HfF4 adsorbed on amorphous SiO2 with 4.1 F per nm² (coverage 0.69 per nm², intact) was studied in r²SCAN+rVV10 (remark: not checked against measurements; one small patch, and a learned potential made the glass; the surface is metastable, as it has a lower form), where its ΔE_ads (negative means binding) equals -0.80 eV.